{"formula": "amorphous In-Ga oxide (In:Ga = 1:1)", "case": "In atom (with a share of the trapped electrons; neighbours O at 2.18, 2.22, 2.34, 2.35 and 2.51 Å; nearest metal Ga at 3.11 Å; 2.2 Å from the defect) at an O vacancy holding one H (charge -1; as H on metal; the missing O was bonded to 1 In and 2 Ga; nearest metals Ga at 1.9 Å, Ga at 2.0 Å, In at 2.2 Å, In at 3.1 Å and Ga at 3.2 Å)", "xc": "HSE06 ΔSCF on r2SCAN geometries", "remark": "not checked against measurements; a learned potential made the glass; it may ionize in a larger cell; metals trap two of the electrons, and in HSE06 such forms are almost never as stable as charge +1; without the cell's charged background, about 0.2 eV higher per unit of positive charge", "ΔEB(In 3d) with respect to the pristine-film In average [eV]": -0.98}
{"formula": "hydroxylated α-cristobalite SiO2(101) (single silanols, 4.9 OH/nm²)", "case": "band of the Si-O stretch of OH bonded to Hf and Si (mixed with the motion of the slab's own bonds; one mode per cell) at the reacting site after the step O-HfCl3* + NH3 → O-HfCl2(NH2)* + HCl (earlier: HfCl4 binds at O-H and loses Cl as HCl), supercell cross-section 1.6 nm²", "xc": "DFT (PBEsol)", "remark": "not checked against measurements; the product may have lower forms; rough, from few k-points", "absolute IR intensity A per cell (E ∥ surface, both directions summed) [km/mol]": 200}
{"formula": "initially bare Si0.5Ge0.5(100), with buckled dimers (p(2×2)), after adsorbing 13.1 Br per nm²", "case": "reaction Br(g) → Br(surface), 1.23 nm² cell", "xc": "HSE06//r2SCAN+rVV10", "remark": "r2SCAN+rVV10 missed its lab check on metals; a rebuilt layer, which a real surface needn't reach; one random arrangement of the alloy", "average reaction energy from zero to this coverage [eV]": -2.53}
{"formula": "3C-silicon carbide", "case": "complex formed by B at the C position and N at the C position, most stable geometry for each charge state", "xc": "hybrid DFT (HSE06)", "remark": "not checked against measurements", "lowest principal value of the force dipole tensor at defect charge q = 0 (positive when it dilates the crystal) [eV]": 2.9, "second-largest principal component of the elastic dipole tensor for charge state 0 (positive if the defect expands the lattice) [eV]": 3.1, "highest principal component of the elastic dipole tensor, P_max (charge state 0, positive for expansion of the host) [eV]": 3.6}